When the Ge_{Sb} defect in tetragonal AlGaSb2 (#115) (ordered alloy) is calculated with r2SCAN+rVV10, the net atomic charge of Ge from Bader analysis, defect charge state -1 is -1.28 e.